Computed values

Task: estimate the rev-vdW-DF2//r2SCAN+rVV10 result for the etch step (*O)SiF3 + CF2(g) → SiF3-CF2-*O (CF2 inserting into the Si-O back bond; once the site has reacted with 1 HF) on amorphous SiO2 with 4.1 F per nm² (at a site with one Si that starts bonded to F at 1.56, F at 1.57, F at 1.57 and O at 1.61 Å, whose 1.61 Å bond breaks, 1.45 nm² cell) (remark: r2SCAN+rVV10 missed its lab check on barriers; one patch of a glass that a learned potential made; one site of one small amorphous model; the surface is metastable, as it has a lower form).
Answer: reaction barrier measured from the adsorbed initial state 0.47 eV, ΔE‡ measured from the separated reactants 0.32 eV, reverse barrier 1.32 eV and overall activation barrier ΔE‡ (largest uphill difference between any state and a subsequent one) 0.47 eV

Task: estimate the HSE06-D3(BJ)//r2SCAN+rVV10 result for the reaction Si-H* + Si(OEt)4 → Si-Si(OEt)3* + EtOH (ligand exchange on a hydrogen-ended surface) on Si(100)-(2×1)-H with singly H-terminated dimer atoms (surface cell area 1.18 nm²) (remark: not checked against measurements; crowded by its periodic images; the saddle covers only part of the step).
Answer: activation energy with respect to the adsorbed reactant 1.91 eV, apparent barrier referenced to separated reactants 1.20 eV, reverse activation energy from the adsorbed products 1.15 eV and overall activation energy, largest rise from any state to a later one, with desorption included 1.91 eV